{"formula": "PbSb2O6-type strontium metaantimonate", "sg": "P3̄1m", "xc": "SevenNet-l3i5 (machine-learned potential)", "E_form [eV atom⁻¹]": -1.92}
{"formula": "Na₂TaNbO₆", "sg": "R3", "xc": "PBE", "E_form [eV atom⁻¹]": -2.57}
{"formula": "FeNiB₂", "sg": "Pmc2₁", "xc": "PBEsol", "E_form [eV atom⁻¹]": -0.41}
{"formula": "GeSnO4", "sg": "P21/c", "xc": "PBEsol", "remark": "doubtful: it includes the strain energy of another functional's geometry", "E_form [eV atom⁻¹]": -1.76}